## Co28Al (I-43m)
DFT-r2SCAN results
formation enthalpy: 0.01 eV/atom

## V₂Pt₃ (I4/mmm, no. 139)
DFT-r2SCAN results
formation enthalpy: -0.61 eV/atom

## GdTaRu₂ (Fm3̄m, no. 225)
DFT-r2SCAN results
formation enthalpy: -0.27 eV/atom

## ReGa₂ (Fddd, no. 70)
DFT-r2SCAN results
formation enthalpy: -0.02 eV/atom

## Fe8Co (R-3)
DFT-r2SCAN results
formation enthalpy: -0.06 eV/atom

## CsRb2Sb2Cl9 (P-3m1)
r2SCAN+rVV10 results
formation enthalpy: -1.67 eV/atom

## Ti4Al2CN (P-3m1)
DFT-r2SCAN results
formation enthalpy: -1.04 eV/atom

## Zr₃Ti₂Si₃ (P6₃/mcm, no. 193)
DFT-PBEsol results
formation enthalpy: -0.92 eV/atom

## WGeAs (C2/m)
DFT-r2SCAN results
formation enthalpy: -0.01 eV/atom

## CuZnAuSiTeSe2S (P21)
DFT-r2SCAN results
formation enthalpy: -0.35 eV/atom

## Ba₁₆Mn₇VO₃₂ (Cm, no. 8)
r2SCANh results
formation enthalpy: -2.68 eV/atom

## Fe₃Pd₄ (I4/mmm, no. 139)
DFT-r2SCAN results
formation enthalpy: -0.13 eV/atom

## Hg₂Cd (I4/mmm, no. 139)
DFT-r2SCAN results
formation enthalpy: 0.01 eV/atom

## BaGa2Te2Se2 (Cccm)
r2SCAN+rVV10 results
formation enthalpy: -1.08 eV/atom

## ScPtCu₂ (P4/mmm, no. 123)
DFT-r2SCAN results
formation enthalpy: -0.51 eV/atom

## LaTiBi₃ (Pbcm, no. 57)
r2SCAN+rVV10 results
formation enthalpy: -0.66 eV/atom